When holes in Ca3AsP (P21/c) is calculated with HSE06 with spin–orbit coupling, the thermopower S with 1e+18 carriers/cm³ at 900 K is 704 uV/K, the thermopower S with 1e+19 carriers/cm³ at 900 K is 506 uV/K, the thermopower S with 1e+20 carriers/cm³ at 900 K is 313 uV/K and the thermopower S with 1e+21 carriers/cm³ at 900 K is 148 uV/K.
When HoRhGe2 (Immm) is calculated with r2SCAN, the Tc (μ* = 0.10, no 4f moments) is 0.18 K and the Tc (μ* = 0.16, no 4f moments) is 0.00 K.
We ran r²SCAN with spin–orbit coupling on CB electrons in ZnSb2F12 (P-1, triclinic) and found that its thermopower S with 1e+18 carriers/cm³ at 900 K is -587 uV/K, its thermopower S with 1e+19 carriers/cm³ at 900 K is -390 uV/K, its thermopower S with 1e+20 carriers/cm³ at 900 K is -200 uV/K and its thermopower S with 1e+21 carriers/cm³ at 900 K is -58 uV/K.
We ran r2SCAN on ordered Ga0.875Al0.125As (F-43m, cubic) and found that its directionally averaged linear thermal expansion coefficient αL at 1000 K is 7.0 ×10⁻⁶ K⁻¹ and its directionally averaged linear thermal expansion coefficient αL at 1300 K is 7.0 ×10⁻⁶ K⁻¹.